Simulation summary

At the optB86b-vdW level, the (110) Sn6Au3NiPd2 surface in C2/m, no. 12 (t_film = 8.1 Å) (remark: doubtful: it includes the strain energy of another functional's geometry) shows a surface energy σ of 1.07 J m⁻².

At the DFT-HSE06 level, the (010) TiHfSi surface in Pnma, no. 62 (t_film = 5.5 Å) (remark: doubtful: it includes the strain energy of another functional's geometry) shows a surface energy σ of 2.33 J m⁻².

At the DFT-r2SCAN level, the (100) Bi2Co2TaSc surface in Pmn21, no. 31 (t_film = 8.6 Å) shows a surface energy σ of 1.54 J m⁻².

According to DFT-r2SCAN, the (010) NbHf2VC4 surface in C2/m, no. 12 (t_film = 6.3 Å) (remark: doubtful: it includes the strain energy of another functional's geometry) has a surface energy σ of 3.30 J m⁻².